Calculated properties

Formula  System  Method  Remark  Domain wall width w_shear (FK model) [nm]
parallel bilayer BN on the sliding pathway with initial state Ab Bc and final state Ab Ca  compressed along the stacking direction at 4 GPa, stacking written bottom first, anions in caps  r2SCAN+rVV10  this method missed its lab check  4.76
AP-stacked bilayer SnS2 along the sliding path from AbC AcB to AbC BaC  compressed along the stacking direction at 2 GPa, stacking written bottom first, anions in caps  DFT-LDA  the same calculation in r2SCAN+rVV10 missed its lab check  2.27
a parallel bilayer of WSe2 sliding from AbA BcB to AbA CaC stacking  sites lettered from the bottom, anions in capitals  rev-vdW-DF2  the same calculation in r2SCAN+rVV10 missed its lab check; sensitive to the choice of valence shells  4.08
pair of identically oriented InSe monolayers undergoing interlayer slip from AbbA BccB to AbbA CaaC stacking  under -2% biaxial strain, stacking listed bottom to top, anions in uppercase  optB86b-vdW  the same calculation in r2SCAN+rVV10 missed its lab check; sensitive to the choice of valence shells  3.57